First-principles data

1. Ca2AlGaO5 (Cm): LAK (remark: doubtful: it includes the strain energy of another functional's geometry) enthalpy of mixing ΔH_mix from the Fmmm end members Ca2Al2O5 and Ca2Ga2O5 1.054 meV atom⁻¹